Calculated properties

We ran r²SCAN on Au₂GeHgTe₄ [I4̄2m, #121] ([100] axis strained by +1%, remaining dimensions unchanged) (remark: without LO-TO splitting) and found that its maximum zone-center phonon frequency (no LO-TO splitting) is 203 cm-1.
When scheelite CaO₄W is calculated with r²SCAN, the lowest zone-center optical phonon frequency (negative if imaginary) is 84.78 cm-1, the direction-averaged lattice contribution to the thermal conductivity at 300 K is 2.877 W/mK, the phonon thermal conductivity κph in the plane normal to c at 300 K is 3.017 W/mK, the c-axis component of the lattice thermal conductivity tensor at 300 K is 2.597 W/mK and the average lattice thermal conductivity of the isotopically pure crystal at 300 K is 2.886 W/mK. When CaO4W (I41/a) is measured, the thermal conductivity is 4.6 W/(m K) (single crystal).
We ran PBEsol on NiRh₂Ta [P4/mmm, #123] and found that its bulk modulus B is 274 GPa.
We ran WC on AuTa [Cmme, #67] (P = 10 GPa) and found that its electronic density of states near the Fermi level (within about 0.2 eV) is 0.666 states/eV per atom and its ⟨vF⟩ is 5.030 10⁵ m/s.
We ran Stillinger-Weber (force field) on CdHgZn2Te4 [Cm] (+2% uniaxial strain along [100], other dimensions held) and found that its lowest zone-center optical phonon frequency (negative if imaginary) is 47.98 cm-1.
We ran HISS+SOC on Bi₂Ge₂S₅ [P3̄m1, #164] and found that its calculated bandgap is 0.77 eV.
We ran PET-OMAD-S (machine-learned potential) on ordered InP₀.₅As₀.₂₅Sb₀.₂₅ [P4̄2m, #111] (remark: without LO-TO splitting) and found that its maximum zone-center phonon frequency (no LO-TO splitting) is 291 cm-1.
We ran HSE06 on As₄Ga₃In₄P₃ [R3m, #160] (+1.5% uniaxial strain parallel to [0001]) and found that its calculated bandgap is 0.59 eV.